r2SCAN predicts that La substituting for Hf at the (011) twin boundary in monoclinic HfO2 (charge -1, one solute atom per 1.13 nm²) (remark: not checked against measurements; no finite-size charge correction; the two grains differ in potential) has a min E_seg vs. substitutional solute in bulk HfO₂ (E_seg < 0: segregation favored) of -1.45 eV.